Computed values

According to rVV10, Bi₂AsPSe₈ in P1 has a wavenumber of the lowest-lying optical phonon at the Brillouin zone centre (negative if imaginary) of 32.97 cm^-1.

At the DFT (r2SCAN) level, BaAlGaSe₄ in Ama2 (+1.5% uniaxial strain parallel to [001]) shows a wavenumber of the lowest-lying optical phonon at the Brillouin zone centre (negative if imaginary) of 36.02 cm^-1, an average high-frequency dielectric constant of 4.997 and a zero-frequency electronic refractive index (directional average) of 2.235.